m-hafnium oxide, H_i–N_O pair, charge -1, spin 1/2, on the O site with 3 Hf at a mean 2.08 Å, about C1 symmetry, nucleus: Hf with 7 O at 2.02 to 2.26 Å, 3.31 Å from the atom with the most spin / r2SCAN on HSE06 geometries (remark: hardly checked against measurements for such a metal; this charge is never the stable one; the orbital term is left out, and may be large; the isotropic part lacks core polarization) / Hf-177 isotropic HFCC: -11.2 MHz / axial hyperfine constant b of hafnium-177 with A∥ = a + 2b: 1.73 MHz